Simulation summary

* monoclinic Sr2Sc2O5 in P21/c: r2SCAN+rVV10 calculated density 4.56 g/cm^3, energy relative to competing phases 30 meV atom⁻¹, cohesive energy 6.49 eV/atom
* orthorhombic Ba2CaMgSi2 in Pmc21: DFT (r2SCAN) calculated density 3.59 g/cm^3, cohesive energy 3.34 eV/atom
* triclinic TaMoO4 in P-1: DFT (r2SCAN) calculated density 8.21 g/cm^3, cohesive energy 6.73 eV/atom
* triclinic YV6W in P-1: DFT (r2SCAN) calculated density 7.38 g/cm^3, energy relative to competing phases 48 meV atom⁻¹, cohesive energy 5.00 eV/atom, total DOS at the Fermi energy 1.17 per eV per atom
* YTe2 in P4/nmm, no spin: r2SCAN+rVV10 calculated density 6.59 g/cm^3, cohesive energy 4.49 eV/atom, total DOS at the Fermi energy 0.165 per eV per atom
* monoclinic Ga2AlSbTe6 in C2/m: r2SCAN+rVV10 calculated density 5.39 g/cm^3, energy relative to competing phases 52 meV atom⁻¹, cohesive energy 3.07 eV/atom
* orthorhombic ZrO2 in Pbcn, without spin polarization: DFT (r2SCAN) calculated density 5.48 g/cm^3, cohesive energy 7.49 eV/atom [experiment: ZrO2 (phase not stated): density = 6.1 g/cm³ (ceramic, approximate value), cohesive energy = 7.6 eV per atom]
* orthorhombic AgCrVSe4 in Imma: r2SCAN+rVV10 calculated density 5.83 g/cm^3, energy relative to competing phases 26 meV atom⁻¹, cohesive energy 3.91 eV/atom, total DOS at the Fermi energy 0.40 per eV per atom
* CaGeO3 in R-3c: DFT (r2SCAN) calculated density 5.15 g/cm^3, energy relative to competing phases 74 meV atom⁻¹, cohesive energy 5.36 eV/atom [experiment: CaGeO3 (perovskite, Pnma): density = 5.17 g/cm³]
* Fe2TiO5 in Cmcm: r2SCAN+U calculated density 4.34 g/cm^3, energy relative to competing phases 28 meV atom⁻¹ [experiment: density = 4.36 g/cm³ (pseudobrookite, from X-ray cell)]
* orthorhombic Zr2AuIn2 in Pbam: DFT (r2SCAN) calculated density 9.59 g/cm^3, energy relative to competing phases 49 meV atom⁻¹, cohesive energy 4.41 eV/atom, total DOS at the Fermi energy 0.48 per eV per atom
* tetragonal MnPo in P4/nmm: DFT (r2SCAN) calculated density 6.72 g/cm^3, cohesive energy 3.08 eV/atom
* ScGaSb2 in P2/m: r2SCAN+rVV10 calculated density 5.58 g/cm^3, cohesive energy 3.67 eV/atom, total DOS at the Fermi energy 0.241 per eV per atom
* scheelite-type LuVO4 in I41/a: DFT (r2SCAN) calculated density 7.09 g/cm^3, energy relative to competing phases 21 meV atom⁻¹, cohesive energy 6.62 eV/atom [experiment: LuVO4 (zircon type, I41/amd): density = 6.23 g/cm³]
* trigonal CoRu34O2 in P-3m1: DFT (r2SCAN) calculated density 12.09 g/cm^3, energy relative to competing phases 17 meV atom⁻¹, cohesive energy 6.17 eV/atom, total DOS at the Fermi energy 0.72 per eV per atom
* trigonal LiCuMnSe2 in P3m1: DFT (r2SCAN) calculated density 4.96 g/cm^3, energy relative to competing phases 20 meV atom⁻¹, cohesive energy 3.58 eV/atom
* RhInSb2 in Immm: r2SCAN+rVV10 calculated density 7.49 g/cm^3, energy relative to competing phases 117 meV atom⁻¹, cohesive energy 3.82 eV/atom, total DOS at the Fermi energy 0.17 per eV per atom
* monoclinic MgZrSe3 in P21/m: r2SCAN+rVV10 calculated density 4.88 g/cm^3, energy relative to competing phases 13 meV atom⁻¹, cohesive energy 4.70 eV/atom
* monoclinic WCuSi2 in C2/m: DFT (r2SCAN) calculated density 9.65 g/cm^3, energy relative to competing phases 187 meV atom⁻¹, cohesive energy 5.35 eV/atom, total DOS at the Fermi energy 0.40 per eV per atom
* tetragonal FeAgAl2 in P4/mmm: DFT (r2SCAN) calculated density 6.52 g/cm^3, energy relative to competing phases 38 meV atom⁻¹, cohesive energy 3.83 eV/atom, total DOS at the Fermi energy 0.29 per eV per atom
* monoclinic InZr2SiN5 in C2/c: DFT (r2SCAN) calculated density 5.93 g/cm^3, energy relative to competing phases 118 meV atom⁻¹, cohesive energy 5.88 eV/atom
* orthorhombic Li3GaBi2 in Ibam: r2SCAN+rVV10 calculated density 5.81 g/cm^3, energy relative to competing phases 49 meV atom⁻¹, cohesive energy 2.54 eV/atom, total DOS at the Fermi energy 0.07 per eV per atom
* orthorhombic OsS2 in Pnnm: r2SCAN+rVV10 calculated density 9.13 g/cm^3, cohesive energy 5.41 eV/atom [experiment: OsS2 (Pa-3): cohesive energy = 5.19 eV per atom; OsS2 (cubic, Pa-3): density = 9.47 g/cm³]
* rock-salt CrN: DFT (r2SCAN) calculated density 6.17 g/cm^3, energy relative to competing phases -315 meV atom⁻¹, cohesive energy 5.00 eV/atom [experiment: density = 6.12 g/cm³ (fcc), cohesive energy = 5.14 eV per atom (NaCl type)]
* tetragonal Ca2HfNb4O9 in P4/mmm: DFT (r2SCAN) calculated density 6.20 g/cm^3, energy relative to competing phases 138 meV atom⁻¹, cohesive energy 6.72 eV/atom, total DOS at the Fermi energy 0.17 per eV per atom
* rhombohedral NaMgScTe3 in R3m: r2SCAN+rVV10 calculated density 4.68 g/cm^3, cohesive energy 3.69 eV/atom
* triclinic LaCr3As3 in P1: r2SCAN+rVV10 calculated density 6.64 g/cm^3, energy relative to competing phases 206 meV atom⁻¹, cohesive energy 4.07 eV/atom, total DOS at the Fermi energy 0.39 per eV per atom
* monoclinic Mg2InO4 in P21/m: DFT (r2SCAN) calculated density 4.63 g/cm^3, energy relative to competing phases 105 meV atom⁻¹, cohesive energy 4.71 eV/atom
* monoclinic CuNi4O5 in C2/m: r2SCAN+U calculated density 6.77 g/cm^3, energy relative to competing phases 22 meV atom⁻¹
* monoclinic Y2ZnRuO6 in P21/m: DFT (r2SCAN) calculated density 5.98 g/cm^3, energy relative to competing phases 52 meV atom⁻¹, cohesive energy 5.91 eV/atom
* trigonal Sr4TaP in P-3m1: DFT (r2SCAN) calculated density 3.56 g/cm^3, energy relative to competing phases 71 meV atom⁻¹, cohesive energy 3.55 eV/atom, total DOS at the Fermi energy 0.50 per eV per atom
* orthorhombic CuCoF3 in Pmn21: r2SCAN+U calculated density 4.84 g/cm^3, energy relative to competing phases 110 meV atom⁻¹